Computed values

| Compound | Symmetry | Case | Method | Result |
|---|---|---|---|---|
| manganese(III) orthophosphate | Cmcm | - | DFT-LDA | magnetization M 0.7 μB per atom |
| caesium magnesium chloride | P6_3/mmc | (10-10) surface plane, film thickness 6.2 Å | DFT-LDA | surface energy 0.2 J/m2 |